r²SCAN run on In-Ga-Zn oxide (amorphous, 4:1:1 metal atomic ratio), In atom (bonded to 5 O; 3.93 Å from the defect) at an O vacancy (charge +2; the missing O was bonded to 4 In; nearest metals In at 2.0 Å, In at 2.6 Å, In at 2.6 Å, In at 2.7 Å and In at 3.6 Å) (remark: not checked against measurements; a learned potential made the glass; includes a lasting rearrangement of the glass; without the cell's charged background, about 0.2 eV higher per unit of positive charge; with the core hole its sign may differ) finished: ΔEB(In 1s, initial state) with respect to the pristine-film In average = 0.49 eV, initial-state In 1s core-level shift (CLS) from the same atom's binding energy in the pristine structure = 0.10 eV
r²SCAN run on non-crystalline In-Ga oxide of metal composition In:Ga = 1:1, In atom (bonded to 4 O; 2.45 Å from the defect) at interstitial H (charge +1; as a hydroxyl; nearest metals In at 2.4 Å, Ga at 2.4 Å, Ga at 2.5 Å, In at 2.6 Å and In at 3.8 Å) (remark: not checked against measurements; a learned potential made the glass; without the cell's charged background, about 0.2 eV higher per unit of positive charge; with the core hole its sign may differ) finished: ΔEB(In 1s, initial state) with respect to the pristine-film In average = 0.73 eV, initial-state In 1s core-level shift (CLS) from the same atom's binding energy in the pristine structure = -0.01 eV
r²SCAN run on non-crystalline In-Zn oxide of metal composition In:Zn = 2:1, In atom (bonded to 5 O and 1 H; to 6 O without the defect; 2.16 Å from the defect) at an O vacancy holding two H (charge 0; as two H on metals; the missing O was bonded to 4 In; nearest metals In at 2.1 Å, In at 2.3 Å, In at 2.4 Å, In at 2.8 Å and Zn at 3.7 Å) (remark: not checked against measurements; a learned potential made the glass; with the core hole its sign may differ) finished: ΔEB(In 1s, initial state) with respect to the pristine-film In average = 0.34 eV, initial-state In 1s core-level shift (CLS) from the same atom's binding energy in the pristine structure = 0.23 eV
r²SCAN run on In-Ga-Zn oxide (amorphous, 3:2:1 metal atomic ratio), In atom (bonded to 5 O; to 6 O without the defect; 3.99 Å from the defect) at interstitial H (charge -1; as H on metal; nearest metals In at 1.8 Å, Zn at 2.1 Å, Ga at 2.7 Å, Zn at 3.1 Å and Ga at 3.5 Å) (remark: not checked against measurements; a learned potential made the glass; usually not the lowest form at this charge; without the cell's charged background, about 0.2 eV higher per unit of positive charge; with the core hole its sign may differ) finished: ΔEB(In 1s, initial state) with respect to the pristine-film In average = -0.13 eV, initial-state In 1s core-level shift (CLS) from the same atom's binding energy in the pristine structure = -0.15 eV
r²SCAN run on amorphous In-Ga-Zn oxide (In:Ga:Zn = 2:1:2), In atom (bonded to 5 O; to 4 O without the defect; 3.89 Å from the defect) at an O vacancy (charge +2; the missing O was bonded to 2 In, 1 Ga and 1 Zn; nearest metals Ga at 1.6 Å, Zn at 2.1 Å, In at 2.6 Å, In at 2.8 Å and Zn at 3.4 Å) (remark: not checked against measurements; a learned potential made the glass; without the cell's charged background, about 0.2 eV higher per unit of positive charge; with the core hole its sign may differ) finished: ΔEB(In 1s, initial state) with respect to the pristine-film In average = 0.19 eV, initial-state In 1s core-level shift (CLS) from the same atom's binding energy in the pristine structure = 0.09 eV
r²SCAN run on amorphous In-Ga oxide (In:Ga = 2:1), In atom (bonded to 5 O and 1 H; to 6 O without the defect; 2.27 Å from the defect) at an O vacancy holding one H (charge -1; as H on metal; the missing O was bonded to 2 In and 1 Ga; nearest metals Ga at 1.9 Å, In at 2.2 Å, In at 2.3 Å, In at 3.0 Å and In at 3.6 Å) (remark: not checked against measurements; a learned potential made the glass; it may ionize in a larger cell; metals trap two of the electrons, and in HSE06 such forms are almost never as stable as charge +1; includes a lasting rearrangement of the glass; without the cell's charged background, about 0.2 eV higher per unit of positive charge; with the core hole its sign may differ) finished: ΔEB(In 1s, initial state) with respect to the pristine-film In average = 0.37 eV, initial-state In 1s core-level shift (CLS) from the same atom's binding energy in the pristine structure = 0.17 eV
r²SCAN run on amorphous In-Zn oxide (In:Zn = 5:1), In atom (bonded to 6 O; 3.91 Å from the defect) at an O vacancy holding one H (charge -1; as H on metal; the missing O was bonded to 3 In; nearest metals In at 1.8 Å, In at 2.1 Å, In at 2.4 Å, In at 3.4 Å and In at 3.6 Å) (remark: not checked against measurements; a learned potential made the glass; it may ionize in a larger cell; metals trap two of the electrons, and in HSE06 such forms are almost never as stable as charge +1; without the cell's charged background, about 0.2 eV higher per unit of positive charge; with the core hole its sign may differ) finished: ΔEB(In 1s, initial state) with respect to the pristine-film In average = -0.39 eV, initial-state In 1s core-level shift (CLS) from the same atom's binding energy in the pristine structure = -0.28 eV
r²SCAN run on In-Ga-Zn oxide (amorphous, 5:1:3 metal atomic ratio), In atom (bonded to 6 O; 3.57 Å from the defect) at interstitial H (charge -1; as H on metal; nearest metals In at 2.0 Å, In at 2.0 Å, Zn at 2.6 Å, Zn at 3.0 Å and Ga at 3.2 Å) (remark: not checked against measurements; a learned potential made the glass; usually not the lowest form at this charge; without the cell's charged background, about 0.2 eV higher per unit of positive charge; with the core hole its sign may differ) finished: ΔEB(In 1s, initial state) with respect to the pristine-film In average = -0.19 eV, initial-state In 1s core-level shift (CLS) from the same atom's binding energy in the pristine structure = -0.31 eV
r²SCAN run on amorphous In2O3 (a-In2O3), In atom (with a share of the trapped electrons; neighbours O at 2.09, 2.13, 2.27 and 2.29 Å; nearest metal In at 2.82 Å; 2.5 Å from the defect) at interstitial H (charge -1; as a hydroxyl; nearest metals In at 2.5 Å, In at 2.6 Å, In at 2.8 Å, In at 2.9 Å and In at 3.3 Å) (remark: not checked against measurements; a learned potential made the glass; it may ionize in a larger cell; metals trap two of the electrons, and in HSE06 such forms are almost never as stable as charge +1; without the cell's charged background, about 0.2 eV higher per unit of positive charge; with the core hole its sign may differ) finished: ΔEB(In 1s, initial state) with respect to the pristine-film In average = 0.49 eV, initial-state In 1s core-level shift (CLS) from the same atom's binding energy in the pristine structure = 0.19 eV
r²SCAN run on non-crystalline In-Ga oxide of metal composition In:Ga = 3:1, In atom (neighbours O at 2.05, 2.13, 2.21 and 2.33 Å; H at 1.79 Å; nearest metal In at 3.14 Å; 1.79 Å from the defect) at interstitial H (charge -1; as H on metal; nearest metals In at 1.8 Å, Ga at 2.1 Å, In at 2.7 Å, In at 2.9 Å and In at 3.3 Å) (remark: not checked against measurements; a learned potential made the glass; usually not the lowest form at this charge; without the cell's charged background, about 0.2 eV higher per unit of positive charge; with the core hole its sign may differ) finished: ΔEB(In 1s, initial state) with respect to the pristine-film In average = -0.02 eV, initial-state In 1s core-level shift (CLS) from the same atom's binding energy in the pristine structure = -0.14 eV